orthorhombic LaZn2 (space group Imma) was studied in DFT (PBE), where its shear modulus equals 18 GPa and its Young's modulus E equals 48 GPa.